quadruple perovskite Al4Mn3YO12
functional: r2SCAN+U
net spin moment: 0.00 μB per atom